Calculated properties

zinc-blende SiGe, Zn substitutional on Si (Zn_Si), an ordered alloy, charge -1, spin 1/2, about Cs symmetry, nucleus: Si with 4 Ge at 2.40 Å, 6.02 Å from the atom with the most spin, mean of 2 alike by PBEsol on HSE06 geometries (remark: probably depends on the cell's size; the isotropic part lacks core polarization) -> Fermi-contact hyperfine coupling a for silicon-29 -4.08 MHz, anisotropic ²⁹Si hyperfine constant b (A∥ = a + 2b) -1.55 MHz
a shorted capacitor of wurtzite Al0.67Sc0.33N (0001) between Ti-ended TiN(111) electrodes, 8 cation planes thick, ordered alloy with zigzag chains of the rarer cation, rock-salt TiN strained to fit the film, abrupt single-domain model, with 1 N removed and 1 O added for each outermost cation at its top interface, polarized away from the top interface by RPBE on r2SCAN+rVV10 geometries (remark: not checked against measurements; the electrode is strained by up to 5.6%) -> change in conduction band offset at the top electrode relative to the stoichiometric interface 0.30 eV
amorphous gallium zinc oxide with an atomic Ga:Zn ratio of 2:1, O atom (bonded to 2 Ga and 1 Zn at 1.82 to 1.98 Å) (the higher in coupling of 2 such), pristine structure from quench run 8 by HSE06 on r2SCAN geometries (remark: such values missed their lab check; a learned potential made the glass) -> C_Q (e²qQ/h) of ¹⁷O 6.16 MHz
wurtzite AlN (space group P63mc), Zn substitutional on Al neighboring a Si substitutional on Al (Zn_Al–Si_Al), charge +1, spin 1/2, about C1 symmetry, nucleus: Al with 4 N at 1.87 to 1.90 Å, 1.9 Å from the atom with the most spin by r2SCAN on HSE06 geometries (remark: the isotropic part lacks core polarization) -> isotropic hyperfine parameter a for ²⁷Al -21.2 MHz, ²⁷Al anisotropic hyperfine constant b (A∥ = a + 2b) 0.69 MHz
short-circuited CoSi2(001)/Hf0.5Zr0.5O2(001)/CoSi2(001) capacitor with a ferroelectric Pca2_1 film and Si-terminated electrodes, 8 cation planes thick, ordered alloy, fluorite-type CoSi2 strained to fit the film, abrupt single-domain model, polarization counted from cubic fluorite, with 1/2 O removed for each outermost cation at its top interface, polarized away from the top interface by PBEsol with a finer k-mesh on r2SCAN+rVV10 geometries (remark: not checked against measurements; the electrode is strained by up to 5.1%; includes any change in the interface's reconstruction) -> uncorrected ΔE_red (stoichiometric → reduced interface, vs. O2 at 0 K) 4.21 eV per O removed
hydroxyl-covered anatase TiO2(001) with a terminal OH density of 4.7 × 10¹⁴ cm⁻², O atom (in C11H19O2Ti; bonded to C and Ti) of the adsorbed product of the step O-Ti(C5Me5)(OMe)2* + H2O → O-Ti(C5Me5)(OH)(OMe)* + MeOH (earlier: Ti(C5Me5)(OMe)3 binds at O-H and loses OMe as MeOH), coverage 0.78 × 10¹⁴ cm⁻² by HSE06 ΔSCF on r2SCAN+rVV10 geometries (remark: not checked against measurements; the real surface's full reconstruction is left out; the product may have lower forms) -> core-level O 1s binding-energy shift (relative to O bonded to C and Ti in gaseous Ti(C5Me5)(OMe)3) 0.73 eV
amorphous In-Ga oxide (In:Ga = 2:1), In atom (neighbours O at 2.13, 2.16, 2.19, 2.22, 2.25 and 2.37 Å; nearest metal In at 3.26 Å; 2.53 Å from the defect) at interstitial H (charge +1; as a hydroxyl; nearest metals In at 2.5 Å, In at 2.7 Å, In at 2.7 Å, In at 2.8 Å and In at 2.9 Å) by DFT (r2SCAN) (remark: not checked against measurements; a learned potential made the glass; without the cell's charged background, about 0.2 eV higher per unit of positive charge; with the core hole its sign may differ) -> In 1s BE shift (initial state only) vs. mean In BE of the defect-free film 0.50 eV, initial-state ΔBE(In 1s) vs. the same atom without the defect 0.29 eV
ZnS (space group F-43m), under uniaxial tension along [100], all other stress components relaxed by DFT (r2SCAN) (remark: past the first instability in r2SCAN) -> elastic strain energy per atom under a tensile strain of 47.5% 910.1 meV atom⁻¹, elastic strain energy per atom under a tensile strain of 50% 992.6 meV atom⁻¹, elastic strain energy per atom under a tensile strain of 52.5% 1075.1 meV atom⁻¹, elastic strain energy per atom under a tensile strain of 55% 1156.3 meV atom⁻¹, elastic strain energy per atom under a tensile strain of 57.5% 1234.7 meV atom⁻¹
Al(CH3CH(CH2)CH3)3 adsorbed on Al/Ni-terminated NiAl(110) precovered with 1.2 iPr-amd per nm², 1.64 nm² cell, iPr-amd: N,N'-diisopropylacetamidinate by rev-vdW-DF2 (remark: this method missed its lab check on clean surfaces; it may split as it lands) -> binding energy to the surface (negative if bound) -0.55 eV
amorphous In2O3, O atom (bonded to 3 In; 2.61 Å from the defect) at interstitial H (charge +1; as a hydroxyl; nearest metals In at 2.6 Å, In at 2.6 Å, In at 2.6 Å, In at 2.7 Å and In at 2.8 Å) by DFT (r2SCAN) (remark: not checked against measurements; a learned potential made the glass; without the cell's charged background, about 0.2 eV higher per unit of positive charge; with the core hole its sign may differ) -> O 1s BE shift (initial state only) vs. mean O BE of the defect-free film 0.05 eV, initial-state ΔBE(O 1s) vs. the same atom without the defect 0.18 eV
amorphous indium gallium zinc oxide with an atomic ratio of In:Ga:Zn = 3:2:1, O atom (bonded to 2 In and 1 Ga; 3.43 Å from the defect) at an O vacancy (charge +2; the missing O was bonded to 1 In and 2 Ga; nearest metals In at 1.9 Å, Ga at 2.2 Å, Ga at 2.7 Å, Ga at 3.4 Å and Ga at 3.5 Å) by DFT (r2SCAN) (remark: such values missed their lab check; a learned potential made the glass; includes a lasting rearrangement of the glass) -> C_Q (e²qQ/h) of ¹⁷O 5.55 MHz, ηQ 0.23
gaseous InH3, name: indium trihydride by G0W0@ωB97X-D3(BJ)//ωB97X-D3(BJ) (remark: not checked against measurements) -> binding energy of occupied level 2, counted from the highest, with levels of like energy grouped 14.7 eV, binding energy of occupied level 3, counted from the highest, with levels of like energy grouped 24.8 eV
MFM capacitor at 0 V (ferroelectric: Pca21 Hf0.5Zr0.5O2 (111), both electrodes: Pt (111)), 6 cation planes thick, ordered alloy, fcc Pt strained to fit the film, abrupt single-domain model, polarization counted from cubic fluorite, with 1/2 O added and 1/2 H added for each outermost cation at its top interface, at the top electrode by LDA on r2SCAN+rVV10 geometries (remark: the same calculation in r2SCAN+rVV10 missed its lab check; an electrode reconstructed; includes any change in the interface's bonding) -> Φn(P away from electrode) − Φn(P toward electrode) 0.13 eV
first transition state in the aqueous cleavage of the Si-O bond of Si(OH)3-OH by water (helped by ethylenediamine), 3 further explicit waters, etchant at 1 mol/L, associative path; at this point: Si-O forms and H transfer by ωB97M-V/SMD//B3LYP-D4 -> WBI(Si–O_leaving) 0.73, IAO charge on the central Si atom 1.87 e, IAO partial charge of the leaving oxygen atom -0.93 e, Wiberg index of the developing Si···O bond 0.34
Si–O bond breaking by H2O in the presence of assisting H3PO4 in aqueous solution for Si(C3H7)(OH)2–OSiH3, a cluster model of a low-k film or silane monolayer, explicit solvation by 3 further H2O, 1 mol dm⁻³ etchant, by an associative mechanism by r2SCAN-D4/SMD//B3LYP-D4 (remark: this method missed its lab check) -> Gibbs free energy of the product complex relative to the separated reactants at 25 °C 21.5 kJ/mol
zinc-blende GaAs (space group F-43m), Ta substitutional on Ga (Ta_Ga), charge +2, atom: As with 1 Ta at 2.47 Å and 3 Ga at 2.53 Å, 2.5 Å from the defect by r2SCAN ΔSCF (remark: such values missed their lab check; one k-point can split like atoms by about 0.3 eV) -> initial-state term of ΔEB(As 3d) (defective minus perfect crystal) 0.54 eV
α-cristobalite SiO2(101) surface with 4.9 single silanol groups per nm², band of the O-H stretch of hydrogen-bonded OH bonded to In and Si (one mode per cell) at the reacting site after the step In-O-H* + HfCl4 → In-O-HfCl3* + HCl (earlier: InMe3 binds at O-H and loses Me as CH4, then H2O replaces the grafted group's Me with OH, releasing CH4 (twice)), 1.6 nm² surface cell by DFT-PBEsol (remark: another conformer than in r2SCAN+rVV10; the product may have lower forms) -> mean internuclear distance r of the bonds taking part in the stretch 1.013 Å
O-vacancy defect in an a-Sn-Zn-O film composition of Sn:Zn = 2:1 (atomic), EF = EC, 12 sampled sites capable of trapping electrons by hybrid DFT (HSE06) (remark: a learned potential made the glass; not checked against measurements) -> proportion of sites with a stable charge of +2 92 %, proportion of sites with a stable charge of 0 8 %
amorphous In-Ga oxide (In:Ga = 3:1), O atom (bonded to 2 In and 1 Ga at 1.86 to 2.18 Å), defect-free, quenched sample 8 by DFT (r2SCAN) (remark: such values missed their lab check; a learned potential made the glass) -> C_Q (e²qQ/h) of ¹⁷O 4.02 MHz, ηQ 0.24
SnS-structured monolayer SnSiSeTe with Si and Te uppermost and Sn and Se lowermost, energy-minimized from a polar starting model by DFT-PBEsol (remark: not checked against measurements; another form is lower than the polar one) -> computed band-gap energy 0.31 eV
(111)-oriented polar orthorhombic ZrO2 (space group Pca2_1) between short-circuited (0001)-oriented ruthenium electrodes, 6 cation planes thick, hcp Ru strained to fit the film, abrupt single-domain model, polarization counted from cubic fluorite, with 1/2 O removed and 1/2 N added for each outermost cation at its top interface, polarized away from the top interface by r2SCAN+rVV10 (remark: not checked against measurements) -> out-of-plane electric field Ez inside the film (negative if antiparallel to P) 2.2 MV/cm
Al(N(CH3)3) adsorbed on Al/Cu-terminated η2-CuAl(001) (axes b < c < a) by optB88-vdW//rev-vdW-DF2 (remark: the same calculation in rev-vdW-DF2 missed its lab check) -> formation energy relative to Al(s), CH4(g), NH3(g) and H2(g) 1.49 eV
bare monoclinic HfO2(001), C atom (bonded to 2 H, C and Ga, and to Hf of the surface) of intact adsorbed GaEt3, coverage 0.95 per nm² by r2SCAN ΔSCF on r2SCAN+rVV10 geometries (remark: not checked against measurements; the surface is metastable, as it has a lower form) -> core-level C 1s binding-energy shift relative to C bonded to 2 H, C and Ga in gaseous GaEt3 -0.21 eV, initial-state component of the C 1s BE shift referenced to C with 2 H, C and Ga neighbors in gaseous Ga(C2H5)3 1.24 eV, final-state (screening) part of the C 1s shift (relative to C bonded to 2 H, C and Ga in gaseous GaEt3) -1.45 eV
C (space group Fd-3m), substitutional O (O_C), spin state with total moment 0 μB for defect charge +2 and 1 μB for defect charge +1 by DFT (r2SCAN) (remark: the carrier changes its orbital on the way; one charge would lose its carrier to a band; such barriers missed their lab check, and real ones can be far lower) -> classical hole-capture energy barrier from the crossing of the configuration-coordinate curves, initial charge +1 0.19 eV, ΔEb for h⁺ capture (Marcus), initial charge state +1 0.16 eV